Within transition-state theory on rev-vdW-DF2//r²SCAN+rVV10, H2 adsorbed on wurtzite CoO(0001) with 5.7 bridging OH per nm² (a model of cobalt's native oxide), carrying the product of Mo(CO)6 → Mo(CO)5* + CO (1.40 nm² surface unit cell) (remark: not checked against measurements; this method nearly closes the oxide's gap) is found to have a log10 of the first-order rate constant for molecular desorption in s⁻¹ at 450 °C of 13.2. Within transition-state theory on r²SCAN+rVV10, (cyclopentadienyl)trimethoxohafnium adsorbed on a full inhibitor layer of acetylacetone (enol) (bound by Hacac → C5H7O2* + ½ H2; 2.7 per nm²) on bare Cu(111) (1.48 nm² cell) (remark: not checked against measurements; the inhibitors move aside, over an unknown barrier; with estimated vibrations) is found to have a log10 of the first-order rate constant for molecular desorption in s⁻¹ at 150 °C of 12.0. Within transition-state theory on rev-vdW-DF2//r²SCAN+rVV10, HfCl4 adsorbed on a full inhibitor layer of (dimethylamino)dimethyl(3,3,3-trifluoropropyl)silane (bound by SiMe2(C2H4CF3)(NMe2) + H* → SiC5H10F3* + C2H7N; 2.1 per nm²) on a-SiO2 with a surface OH coverage of 4.1 per nm² (1.45 nm² surface unit cell) (remark: not checked against measurements; one patch of a glass that a learned potential made; the slab has a lower form; with estimated vibrations) is found to have a log10 of the first-order rate constant for molecular desorption in s⁻¹ at 150 °C of 12.5. Within transition-state theory on rev-vdW-DF2//r²SCAN+rVV10, tetrakis(dimethylamido)hafnium adsorbed on a full inhibitor layer of (dimethylamino)dimethyl(3,3,3-trifluoropropyl)silane (bound by SiMe2(C2H4CF3)(NMe2) + H* → SiC5H10F3* + C2H7N; 1.7 per nm²) on amorphous HfO2 with 6.7 OH per nm² (1.19 nm² cell) (remark: not checked against measurements; one patch of a glass that a learned potential made; with estimated vibrations) is found to have a log10 of the first-order rate constant for molecular desorption in s⁻¹ at 150 °C of 12.6. Bis(acetylacetonato)dioxomolybdenum adsorbed on a full inhibitor layer of butanethiol (bound by BuSH → C4H9S* + ½ H2; 6.1 per nm²) on pristine W(110) (1.48 nm² surface unit cell) was studied in transition-state theory on rev-vdW-DF2//r²SCAN+rVV10 (remark: not checked against measurements; with estimated vibrations), where its log10 of the first-order rate constant for molecular desorption in s⁻¹ at 150 °C equals 12.7. Within transition-state theory on optB88-vdW//r²SCAN+rVV10, H2 adsorbed on a full inhibitor layer of N,N-dimethylaniline (bound by PhNMe2 → C8H10N* + ½ H2; 2.0 per nm²) on bare Mo(110) (1.54 nm² cell) (remark: r2SCAN+rVV10 missed its lab check on layers' densities and losses) is found to have a log10 of the first-order rate constant for molecular desorption in s⁻¹ at 150 °C of 12.2, a log10 of the first-order rate constant for molecular desorption in s⁻¹ at 250 °C of 12.3, a log10 of the first-order rate constant for molecular desorption in s⁻¹ at 350 °C of 12.2 and a log10 of the first-order rate constant for molecular desorption in s⁻¹ at 450 °C of 12.2. Within transition-state theory on ωB97M-V//r²SCAN+rVV10, HfCl4 adsorbed on a full inhibitor layer of acetylacetone (enol) (bound by Hacac + OH* → C5H7O2* + H2O; 3.0 per nm²), less one molecule per cell, on hydroxylated monoclinic ZrO2(-111), with 4.5 bridging OH per nm² (1.33 nm² cell) (remark: not checked against measurements; the reference layer relaxed to a lower form; with estimated vibrations) is found to have a log10 of the first-order rate constant for molecular desorption in s⁻¹ at 150 °C of -7.8, a log10 of the first-order rate constant for molecular desorption in s⁻¹ at 250 °C of -2.7 and a log10 of the first-order rate constant for molecular desorption in s⁻¹ at 350 °C of 0.8. H2 adsorbed on Si(100)-(2×1), with one H on each dimer atom, carrying the product of Mo(PhEt)2 → Mo(PhEt)* + PhEt (with further changes of bonds) (1.18 nm² cell) was studied in transition-state theory on ωB97M-V//r²SCAN+rVV10 (remark: not checked against measurements; the precursor's own reaction is doubtful), where its log10 of the first-order rate constant for molecular desorption in s⁻¹ at 150 °C equals 12.9, its log10 of the first-order rate constant for molecular desorption in s⁻¹ at 250 °C equals 13.0, its log10 of the first-order rate constant for molecular desorption in s⁻¹ at 350 °C equals 13.0 and its log10 of the first-order rate constant for molecular desorption in s⁻¹ at 450 °C equals 13.0.